[DFT (LDA)] RbBaSbCl6 (#149) (remark: doubtful: it relaxed to a cell whose proportions differ from the given one's by over 8%): volume = 32.9 Å^3/atom
[DFT-PBEsol] InGaAlVAs4 (#6): volume = 23.9 Å^3/atom